r2SCAN gives Mo impurity at the Σ9 (221)[1-10] symmetric tilt grain boundary in face-centered cubic Rh (areal solute density 1/0.87 nm⁻²) (remark: not checked against measurements; the host has moments that may be an artifact) an E(solute at its most stable site on either fracture surface) − E(solute on a substitutional site in bulk Rh) of -0.36 eV. PBE0-D3(BJ)//ωB97X-D3(BJ) predicts that the reactant complex of the gas-phase protolysis Ga(CH3)3 + CH3CH2OH → Ga(CH3CH2O)(CH3)2 + CH4 (singlet) (remark: not checked against measurements) has a H<sub>rel</sub> (298 K, separated reactants as zero) of -49.4 kJ/mol. RPBE + harmonic transition-state theory on rescaled r2SCAN geometries and vibrations gives F migration by the interstitial mechanism in Hf (P63/mmc) (in the fastest direction, nearly isotropic, under 1 bar of F2, as if the solution stayed dilute and no compound formed) (remark: not checked against measurements; beyond the dilute limit, so only a formal value) a log10 permeability in atoms/(m·s) at 100 °C of 42.0, a log10 permeability in atoms/(m·s) at 400 °C of 31.4 and a log10 permeability in atoms/(m·s) at 800 °C of 26.5. r2SCAN+rVV10 predicts that the reaction Si-C + CH3OH → Si-OCH3 + H-C of one molecule with one Si-C bond in a-SiBCN containing 8 at.% H (Si<sub>28</sub>B<sub>24</sub>N<sub>54</sub>C<sub>8</sub>H<sub>10</sub> cell) (one representative 1.81 Å Si–C bond, first shell of attacked Si: 2 N + 2 C, of leaving C: 2 B + 2 Si at 81°, 104° and 132° from the bond, values at the reaction saddle point) (remark: the glass is a bond-switching model; other bonds change too; the attacked bond doesn't fully break) has a separation between the Si under attack and the departing C of 1.93 Å, a distance from the molecule-derived O to the attacked Si site of 1.93 Å, a separation of the migrating hydrogen from the molecule-derived oxygen of 1.52 Å and an interatomic distance between the departing C and the migrating H of 1.13 Å. r2SCAN on r2SCAN+rVV10 geometries gives one HCl molecule in a-TiSi<sub>2</sub>O<sub>6</sub> (remark: not checked against measurements; a learned potential made the glass; for the intact gas, which may also react with the glass; in some cells counted from a lower form of the glass) an energy barrier for permeation from the gas phase to the highest saddle point on the most favourable path through the glass, median across 5 simulation cells of 1.70 eV and an overall diffusion barrier along the optimal minimum-energy path (MEP) through the glass, referenced to the lowest-energy site (5-cell median) of 1.86 eV. RPBE on rescaled r2SCAN geometries gives the N-S pair (interstitial N and S on Mo's site) in Mo (molybdenum) (Im-3m) (supercell: 108 sites, separation: 2.84 Å, shared host neighbors: none, Mo neighbors of N: 5) (remark: not checked against measurements; the interaction reaches far, so further shells and periodic images may matter) an E<sub>b</sub> (positive if bound) of 0.610 eV. transition-state theory with Eckart tunneling on CCSD(T)//ωB97X-D3(BJ) predicts that the gas-phase oxidative addition Rh(EtCp) + HF → RhH(EtCp)F (remark: the same calculation in ωB97M-V missed its lab check on rates; needs a change of spin, so may be far slower; another path, which needs no crossing of spins, may set the rate; may be far slower at low pressure; its basis overbinds saddles with such heavy atoms, so the barrier is probably too low) has a log10(k<sub>∞</sub>/cm³ molecule⁻¹ s⁻¹) at 100 °C on the singlet surface of -13.8, a log10(k<sub>∞</sub>/cm³ molecule⁻¹ s⁻¹) at 200 °C on the singlet surface of -13.8, a log10(k<sub>∞</sub>/cm³ molecule⁻¹ s⁻¹) at 300 °C on the singlet surface of -13.7 and a log10(k<sub>∞</sub>/cm³ molecule⁻¹ s⁻¹) at 400 °C on the singlet surface of -13.6. DD-RSH-CAM predicts that the point defect Si<sub>Sb</sub> in GaAlSb<sub>2</sub> (P-4m2) (alloy with an ordered atomic arrangement) (remark: this method missed its lab check) has a q<sub>max</sub> (stable charge states) of 0.00 e and a minimum stable charge state of -1 e. PBEsol on r2SCAN geometries gives Zr on Ta's site in amorphous Ta50N32O18 (mean over sites) (remark: not checked against measurements; a learned potential made the glass; sites were chosen for an easy hop of the host's atom) a binding energy of the solute–V_Ta pair at neighbouring sites (positive = bound) of 0.34 eV, a jump barrier into an adjacent tantalum vacancy of 0.92 eV and a vacancy-hop activation energy relative to Ta self-diffusion (migration barrier difference minus binding energy) of -0.90 eV. LAK on r2SCAN+rVV10 geometries predicts that 2H-WS<sub>2</sub> (space group P63/mmc) doped with 2.3×10²¹ cm⁻³ tellurium occupying 6.25% of the sulfur sites (neutral dopants periodically arranged in the layered bulk, cell fixed to the undoped r2SCAN+rVV10 one, spin-orbit interaction omitted) (remark: not checked against measurements) has a host-band free-carrier count per dopant of 0.00. binary-encounter-Bethe (BEB) theory on G0W0 levels//ωB97X-D3(BJ) predicts that gaseous Sb(SiH3)3 (name: tris(silyl)antimony) (remark: not checked against measurements) has a total electron impact ionisation cross-section at 70 eV of 19.3 Å², a total electron impact ionisation cross-section at 100 eV of 17.5 Å², a total electron impact ionisation cross-section at 200 eV of 12.6 Å², a total electron impact ionisation cross-section at 500 eV of 6.84 Å² and a total electron impact ionisation cross-section at 1000 eV of 4.01 Å². HSE06 predicts that the (S<sub>O</sub> + Zr<sub>Si</sub>) complex in low quartz (silicon(IV) oxide) (charge +3, spin 1/2, about C1 symmetry, nucleus: Zr with 6 O at 1.88 to 2.63 Å, part of the defect, 3.82 Å from the atom with the most spin) has a ⁹¹Zr nuclear quadrupole coupling constant (NQCC) of -56.6 MHz, a η of 0.85, a Voronoi spin population of the atom of 0.002 electrons and a d contribution to the site's PAW-sphere spin magnetisation of 0.002 electrons.